Simulation summary

Sb substituting for Ti in 1T-TiTe2 in P-3m1 (1 in 9) was studied in HSEsol, where its density of states within about 0.4 eV of the Fermi level equals 0.261 states/eV per atom.
Neutral antisite tungsten on the molybdenum sublattice in hexagonal Mo2Te8TiW in P-6m2, No. 187 (supercell of 48 atoms) was studied in r2SCAN+SOC, where its density of states within about 0.4 eV of the Fermi level equals 0.237 states/eV per atom.